Q: What does r²SCAN-D4//ωB97X-D3(BJ) give for the SiClI₂ + F⁺ + 2e⁻ channel in the electron ionization of gas-phase SiFClI₂ (remark: not checked against measurements)?
A: The thermochemical reaction threshold ΔE(0 K) is 23.65 eV.

Task: estimate the HSE06 ΔSCF on r²SCAN+rVV10 geometries result for an O atom (in C12H27HfO3; bonded to C and Hf; accepting an H bond from N; one of 3 alike) of the adsorbed product of the step N-H* + Hf(OtBu)4 → N-Hf(OtBu)3* + tBuOH on β-Si₃N₄ (0001) facet functionalized with NH₂ at 6.0/nm² and NH at 6.0/nm² (adsorbed at an areal density of 0.67/nm²) (remark: its lab check passed, but had no case like this; the product may have lower forms).
Answer: oxygen 1s ionisation energy referred to the adsorbate-free surface's vacuum level after calibration against a single measured line 534.88 eV

Task: estimate the transition-state theory on rev-vdW-DF2//r²SCAN+rVV10 result for the reaction O-H* + Si2Cl6 → O-Si(SiCl3)Cl2* + HCl (first ligand exchange; SiCl3 = trichlorosilyl) on hydroxyl-covered β-Ga₂O₃(010) surface bearing 5.8 terminal and 5.8 bridging OH groups nm⁻² (slab model with a 1.37 nm² lateral cell) (remark: r2SCAN+rVV10 missed its lab check on barriers; a lower path may exist).
Answer: log10 of the reaction rate per free site in s⁻¹ from the gas at 1 Torr and 200 °C 4.0, log10 of the reaction rate per free site in s⁻¹ from the gas at 1 Torr and 300 °C 3.1, log10 of the reaction rate per free site in s⁻¹ from the gas at 1 Torr and 400 °C 2.5, log10 k_ads→TS (k in s⁻¹) at 100 °C 11.3, log10 k_ads→TS (k in s⁻¹) at 200 °C 11.6 and log10 k_ads→TS (k in s⁻¹) at 300 °C 11.8

Q: What does r²SCAN+rVV10//rev-vdW-DF2 give for SiI₃N(C(CH₃)(NCH₃))(CH₃)* → SiI₂N(C(CH₃)(NCH₃))(CH₃)* + I* on Si-terminated RhSi(011) (MnP-type, b < a < c) (remark: the same calculation in rev-vdW-DF2 missed its lab check)?
A: The Ea,app (from the gas-phase reactant) is -1.58 eV.

Task: estimate the PBE0-D3(BJ)//ωB97X-D3(BJ) result for the gas-phase dissociative ionization e⁻ + Hf(OH)3 → Hf(OH)2 + OH⁺ + 2 e⁻ (remark: not checked against measurements).
Answer: thermochemical reaction threshold ΔE(0 K) 18.43 eV

Task: estimate the PBE0-D3(BJ) result for the gas-phase reaction W(CH3)6 → W(CH2)(CH3)4 + CH4 (remark: not checked against measurements; a species has a lower, rearranged form).
Answer: ΔrH(298 K) -0.5 kJ mol⁻¹ and ΔrS at 298 K, 1 bar 167 J/(mol K)

Q: What does r2SCAN give for cation-codoped polar orthorhombic ZrO₂ containing La (6.25% of cation sites) and Nb (6.25% of cation sites) (film orientation (001), biaxial strain 0%, alloy model: one Zr₂₈La₂Nb₂O₆₄ SQS, domain state: single, tensor axes: 1 = long axis, 3 = P direction from the fluorite reference) (remark: not checked against measurements)?
A: The elastic constant C44 is 79 GPa, the elastic constant C55 is 71 GPa and the elastic constant C66 is 107 GPa.

Task: estimate the r2SCAN result for one F atom captured by the Ir monovacancy in IrAl [Pm-3m] (F adjacent to 6 Al) (remark: the real crystal is probably full of vacancies, unlike this ideal one).
Answer: Bader charge on F -0.99 e and V_Bader(F) 9.9 Å3

Task: estimate the optB88-vdW//rev-vdW-DF2 result for the dissociation of adsorbed BH₃ into adsorbed BH₂ and H on Cl-precovered Ru(0001) (5.9 Cl atoms per nm²) (slab area 1.02 × 10⁻¹⁴ cm² per cell) (remark: the same calculation in rev-vdW-DF2 missed its lab check on clean surfaces' barriers; any barrier to entering the layer is left out).
Answer: Ea,app (from the gas-phase reactant) -1.83 eV

Task: estimate the PBE0-D3(BJ) result for the gas-phase reaction Ni(CO)3(OH2) → Ni(CO)2(OH2) + CO (remark: this method missed its lab check).
Answer: bond dissociation enthalpy, ΔH_298 110.5 kJ mol⁻¹ and molar reaction entropy Δ_rS_m at 298 K and 1 bar 140 J/(mol K)

Task: estimate the r2SCAN result for HfO₂ (Pca2₁) doped with Ti at 6.25% of the cation sublattice (in-plane cell vectors of the polar phase's (111) plane scaled by -3% biaxial strain, own orientation of lowest energy, one special quasi-random Hf₃₀Ti₂O₆₄ cell) (remark: not checked against measurements).
Answer: shortest cell edge in the pseudocubic setting 4.968 Å, median of the three pseudocubic lattice parameters 4.987 Å and length of the longest pseudocubic cell edge 5.168 Å

Q: What does rev-vdW-DF2 give for the loss of one H atom from adsorbed CH₃CH₂OH to the Cu(111) surface, leaving CH₃CH₂O* and H* (remark: not checked against measurements)?
A: The reaction energy relative to isolated adsorbed species, without coadsorbate interactions is -0.09 eV.

Task: estimate the r2SCAN result for a Ga atom (bonded to 4 O; 3.72 Å from the defect) at interstitial H (charge +1; as a hydroxyl; nearest metals Zn at 2.5 Å, Zn at 2.5 Å, In at 2.8 Å, Zn at 3.4 Å and In at 3.5 Å) in a-InGaZnO₄ (low density, 5.53 g/cc) (remark: such values missed their lab check; a learned potential made the glass).
Answer: quadrupole interaction constant C_Q of the ⁷¹Ga nucleus 19.6 MHz and ηQ 0.80

Q: What does r²SCAN+rVV10 with PBEsol's Born charges and ε∞ give for perovskite CaTiO₃ with 1 Ti replaced by Hf in a supercell of 8 formula units (stress-free, space group P1, pseudocubic axes a ≤ b ≤ c, single domain at 0 K and fixed strain) (remark: this method missed its lab check; functionals disagree on how polar it is; the cell is polar, so this may be a frozen ferroelectric's response; r2SCAN+rVV10 overestimates undoped CaTiO3's permittivity)?
A: The isotropic average of the static dielectric tensor is 150, the static relative permittivity along the a axis is 171, the static dielectric constant along b is 152 and the static permittivity εc is 128.

Q: What does ωB97M(2)//PBE0-D3(BJ) give for the gas-phase reaction Al(CH3CH(CH2)CH3)Br2 → AlHBr2 + CH3C(CH2)CH3 (remark: the same calculation in ωB97M-V missed its lab check)?
A: The ΔrH(298 K) is 115.1 kJ mol⁻¹.

Task: estimate the r²SCAN+rVV10 result for wurtzite-structure GaN with 12.5% cation-site occupancy by zirconium and 4.17% charge-compensating metal-site vacancies (no applied stress, one SQS realization with cell contents Ga₄₀Zr₆N₄₈, uniformly poled (one domain)).
Answer: clamped-ion contribution to the piezoelectric constant e33 -0.82 C/m², internal-strain term of e33 2.38 C/m² and C33 (clamped-ion) 414 GPa

Q: What does CCSD(T)//ωB97X-D3(BJ) give for NH₂⁻ formation from gaseous SiF₃(NH₂) by electron-induced ion-pair dissociation, leaving SiF₃⁺ (remark: not checked against measurements)?
A: The thermochemical reaction threshold ΔE(0 K) is 13.47 eV.

Q: What does r²SCAN-D4//ωB97X-D3(BJ) give for the gas-phase ion-pair formation e⁻ + Si(SiH3)Cl → SiCl⁺ + SiH3⁻ + e⁻ (remark: not checked against measurements)?
A: The thermochemical reaction threshold ΔE(0 K) is 8.46 eV.

Task: estimate the scalar-relativistic r²SCAN result for an isolated pair of neutral Rh and I atoms (lowest electronic state found).
Answer: highest occupied molecular orbital (HOMO) energy at r = 0.35 Å -4.13 eV, highest occupied molecular orbital (HOMO) energy at r = 0.4 Å -4.53 eV, highest occupied molecular orbital (HOMO) energy at r = 0.45 Å -4.91 eV, highest occupied molecular orbital (HOMO) energy at r = 0.5 Å -5.86 eV, highest occupied molecular orbital (HOMO) energy at r = 0.6 Å -5.11 eV and highest occupied molecular orbital (HOMO) energy at r = 0.7 Å -3.67 eV

Task: estimate the r2SCAN result for Bi on Ge's site in diamond-cubic Ge [Fd-3m].
Answer: Bader charge of the Bi atom in charge state +1 0.06 e

Task: estimate the LAK + Boltzmann transport result for Al-terminated CsCl-type NiAl(111) with 7.8 O atoms per nm², deposited at random and annealed (averaged over 2 configurations, surface cell area 128 Å²) (remark: the same calculation in r2SCAN missed its lab check on pure metals).
Answer: diffusivity of surface scattering, 1 - p (0 if perfectly specular) 0.914 and thickness-normalized surface resistivity contribution, Δρ·t per surface, thick film 14.49 μΩ cm nm

Q: What does r²SCAN+rVV10 give for zinc blende AlN with Mg on 8.33% of the cation sites and Ti on 8.33% of the cation sites (stress-free, one quasi-random Al40Mg4Ti4N48 cell)?
A: The effective CN of N is 3.9 and the average length of bonds to N is 1.904 Å.

Q: What does r²SCAN + Landauer transport give for Mo substituting for Ru at the Σ3 (112)[1-10] symmetric tilt grain boundary in CsCl-type RuAl (boundary loaded with 2.29 solute atoms per nm²) (remark: this method missed its lab check on pure metals' clean boundaries; may not be converged)?
A: The solute-induced increase in specific grain boundary resistance is 0.322 fΩ m², the ASR (area-specific resistance) is 0.977 fΩ m², the average electron reflection coefficient is 57.2 % and the Landauer conductance per unit cross-sectional area is 0.5853 ×10¹⁵ S/m².

Task: estimate the r²SCAN+rVV10 result for the point defect Oᵢ in greenockite (CdS).
Answer: distance between O and its nearest neighbor Cd in the -2 charge state 2.22 Å

Task: estimate the r²SCAN+rVV10 result for SiH(NMe2)3 adsorbed on bare Rh(111) (molecular adsorption, coverage 1.01 nm⁻²) (remark: partly dissociated, with a bond stretched by over 18%; at best metastable, as a reacted form is lower in r2SCAN+rVV10).
Answer: q_ads (Bader, net) 0.31 e and adsorbate-induced work function change -1.42 eV

Q: What does B2GP-PLYP-D3(BJ)//ωB97X-D3(BJ) give for the TaF₂(NH₂) + F⁺ + 2e⁻ channel in the electron ionization of gas-phase TaF₃(NH₂) (remark: not checked against measurements)?
A: The thermochemical reaction threshold ΔE(0 K) is 23.12 eV.

Task: estimate the r²SCAN+rVV10 result for the reaction Cl* + H* → HCl(g) (recombinative desorption) at neighbouring atoms of two dimers in one row (Ge-Cl and Ge-H) on otherwise clean Ge(001)-2×1 in which one As atom replaces the first atom's dimer partner (slab model with a 2.56 nm² lateral cell).
Answer: difference in zero-point energy between the separated products and the reactant state (products minus reactant) -0.06 eV

Q: What does HSE06 on r²SCAN+rVV10 geometries give for the MoS₂/Ga₂S₃ heterobilayer with polar α-In₂Se₃-type Ga₂S₃ (cells: 2×2 on √3×√3, twist: 30°, polar layer: strained to match, dipole toward MoS₂, fourfold side at the interface) (remark: not checked against measurements)?
A: The calculated energy gap is 1.85 eV.

Q: What does HSE06-D3(BJ)//r²SCAN+rVV10 give for the reaction OH* + CF3C2H4SH → C3H4F3S* + H2O on methylated amorphous SiO2 (a model of SiOCH), with 2.8 Si-CH3 and 1.4 OH per nm² (1.45 nm² cell) (remark: not checked against measurements; one patch of a glass that a learned potential made; the slab may have a lower form)?
A: The adsorbed-product state energy with respect to the isolated reactants is -0.01 eV, the overall energy change of reaction from isolated reactants to isolated products is 0.32 eV, the ΔEr for non-interacting reactants going to non-interacting products, with the surface annealed is 0.18 eV and the byproduct desorption energy, E_des is 0.33 eV.

Task: estimate the r²SCAN+rVV10 result for one Sc atom on free-standing pristine monolayer 1T-ZrS2 (remark: not checked against measurements; assumes that the spin changes freely).
Answer: through-plane migration barrier across the sheet from the landing site 2.94 eV

Task: estimate the r²SCAN+rVV10 result for an O atom (in C5H7O2; bonded to C, and to 2 Hf of the surface) of reacted acetylacetone (enol) (split into C5H7O2 (on Hf) and H (on N)) on HfO₂(001) (monoclinic, aminated, 3.8 bridging NH₂ + 3.8 bridging OH per nm²) (adsorbed at an areal density of 0.95/nm²) (remark: the surface is metastable, as it has a lower form; other products may be lower).
Answer: bond length d(O-C) 1.30 Å, minimum O–Hf bond distance to the substrate 2.29 Å, max. O-Hf bond length (adsorbate-substrate) 2.32 Å and height h above the top non-H atom of the adsorbate-free slab 0.0 Å

Q: What does ωB97M(2)//PBE0-D3(BJ) give for the gas-phase reaction SeH(SiMe3) → Se + SiHMe3 (remark: not checked against measurements)?
A: The ΔH_rxn at 298 K is 267.9 kJ mol⁻¹.